With DFT-LDA, we obtain for the (110) facet of tetragonal TaCu2Zn3 (P4/mmm) (slab thickness = 4.0 Å) (remark: doubtful: it includes the strain energy of another functional's geometry) a γ_surf of 2.24 J m-2.